DFT results

- RhNiAl2 in P4/mmm, No. 123: DFT (PBEsol) lattice constant a 2.930 Å, lattice constant c 5.811 Å, density 7.173 g/cm³, mean distance to the nearest neighbour 2.513 Å, shortest distance from Al to its first shell of neighbours 2.495 Å, longest distance from Al to its first shell of neighbours 3.030 Å
- EuGe2 (europium digermanide) in P6/mmm, No. 191, +2% biaxial strain in the (0001) plane: DFT-LDA lattice constant a 4.367 Å, lattice constant c 3.978 Å, density 7.512 g/cm³, mean distance to the nearest neighbour 2.751 Å, shortest distance from Eu to its first shell of neighbours 3.211 Å, longest distance from Eu to its first shell of neighbours 3.211 Å [expt.: unstrained EuGe2 (hexagonal, EuGe2 type, P-3m1): density = 6.67 g/cm³ (pycnometry)]
- CoPdSi2 in P21, No. 4, +2% biaxial strain in the (001) plane: DFT (PBEsol) lattice constant a 4.682 Å, lattice constant b 4.704 Å, lattice constant c 4.499 Å, density 7.428 g/cm³, mean distance to the nearest neighbour 2.379 Å, shortest distance from Co to its first shell of neighbours 2.357 Å
- SnSiO4 in Cmmm, No. 65, +1% uniaxial strain along [100]: DFT (PBE) lattice constant a 6.391 Å, lattice constant b 6.510 Å, lattice constant c 2.965 Å, density 5.674 g/cm³, mean distance to the nearest neighbour 1.861 Å, shortest distance from Si to its first shell of neighbours 1.793 Å
- Li3Ge in Fm-3m, No. 225: DFT (PBEsol) (remark: doubtful) lattice constant a 6.159 Å, mean distance to the nearest neighbour 2.667 Å
- low cristobalite (silica), +1% uniaxial strain along [001]: DFT (PBEsol) lattice constant a 5.053 Å, lattice constant c 7.107 Å, density 2.199 g/cm³, mean distance to the nearest neighbour 1.620 Å, shortest distance from O to its first shell of neighbours 1.620 Å, longest distance from O to its first shell of neighbours 1.620 Å [expt.: unstrained SiO2 (cristobalite, P41212): density = 2.26 g/cm³ (X-ray density, phase in fly ash sintered at 1200 C, X-ray diffraction); unstrained SiO2 (tetragonal, P43212): a = 4.971, c = 6.918 Å]
- LiAgTa2O6 in R3, No. 146, -1% biaxial strain in the (0001) plane: DFT (PBEsol) lattice constant a 5.291 Å, lattice constant c 13.97 Å, density 8.426 g/cm³, mean distance to the nearest neighbour 1.990 Å, shortest distance from Ta to its first shell of neighbours 1.938 Å, longest distance from Ta to its first shell of neighbours 2.047 Å
- PbHfO2S in P4/mmm, No. 123, at 9 GPa: DFT (PBE) lattice constant a 4.061 Å, lattice constant c 5.012 Å, density 9.037 g/cm³, mean distance to the nearest neighbour 2.294 Å, shortest distance from Hf to its first shell of neighbours 2.030 Å, longest distance from Hf to its first shell of neighbours 2.030 Å